## AlLi3S6Sc2 (space group C2/m, #12)
r2SCAN shifted to the HSE06 gap results
zero-frequency electronic refractive index: 2.42
optical permittivity ε_opt: 5.88
refractive index n (λ = 589 nm): 2.57
Δn (long-wavelength limit): 0.147
birefringence Δn at 589 nm: 0.199
Abbe number: 13

## F6NbV (space group P-1, #2)
r2SCAN+U shifted to the HSE06 gap results
zero-frequency electronic refractive index: 1.81
optical permittivity ε_opt: 3.27
refractive index n (λ = 589 nm): 1.94
Δn (long-wavelength limit): 0.078
birefringence Δn at 589 nm: 0.517
direct absorption edge (α = 1 μm⁻¹): 1.82 eV

## Li4UO5 (space group I4/m)
r2SCAN shifted to the HSE06 gap+SOC results
zero-frequency electronic refractive index: 1.95
optical permittivity ε_opt: 3.80
refractive index n (λ = 589 nm): 1.99
Δn (long-wavelength limit): 0.086
birefringence Δn at 589 nm: 0.087
Abbe number: 30

## Cl8Ge2InNa (space group P-1, #2)
r2SCAN+rVV10 shifted to the HSE06 gap results
zero-frequency electronic refractive index: 1.93
optical permittivity ε_opt: 3.71
refractive index n (λ = 589 nm): 1.99
Δn (long-wavelength limit): 0.095
birefringence Δn at 589 nm: 0.122
Abbe number: 19

## PuRb2ScTe4 (space group P2/m, #10)
r2SCAN+rVV10 shifted to the HSE06 gap results
zero-frequency electronic refractive index: 2.51
optical permittivity ε_opt: 6.31
refractive index n (λ = 589 nm): 2.82
Δn (long-wavelength limit): 0.266
birefringence Δn at 589 nm: 0.555
direct absorption edge (α = 1 μm⁻¹): 1.83 eV

## CdCeNP (space group R-3m, #166)
r2SCAN shifted to the HSE06 gap results
zero-frequency electronic refractive index: 3.56
optical permittivity ε_opt: 12.7
refractive index n (λ = 589 nm): 4.74
Δn (long-wavelength limit): 0.298
birefringence Δn at 589 nm: 0.629
direct absorption edge (α = 1 μm⁻¹): 1.44 eV

## layered perovskite LaNb2O7Rb (space group Imma, #74)
r2SCAN shifted to the HSE06 gap results
zero-frequency electronic refractive index: 2.02
optical permittivity ε_opt: 4.07
refractive index n (λ = 589 nm): 2.07
Δn (long-wavelength limit): 0.034
birefringence Δn at 589 nm: 0.025
Abbe number: 29

## CrGeS3 (space group R-3, #148)
r2SCAN+rVV10 shifted to the HSE06 gap results
zero-frequency electronic refractive index: 2.81
optical permittivity ε_opt: 7.92
refractive index n (λ = 589 nm): 3.12
Δn (long-wavelength limit): 0.361
birefringence Δn at 589 nm: 0.474
direct absorption edge (α = 1 μm⁻¹): 2.51 eV